Formula, Symmetry, Method, Remark, E_f [eV/atom]
rhombohedral Fe4MnNi2, "R-3m, no. 166", PBE, -, 0.11
Sn2GeSi, P21/m, LDA, -, 0.07
monoclinic ordered GeS0.25Se0.25Te0.5, "Cm, no. 8", LDA, -, -0.15
Na2Ti8CrO19, C2/m, PBE+U, -, -3.20
WRe3, Pmma, PET-OMAD-S (machine-learned potential), -, 0.22
Ba2BiTaO6, Amm2, PBEsol, -, -2.50
tetragonal O5TaV, "I4mm, no. 107", AM05, doubtful: it includes the strain energy of another functional's geometry, -2.44
cubic AgBr6Na2Sb, "Fm-3m, no. 225", LAK, doubtful: it includes the strain energy of another functional's geometry, -1.06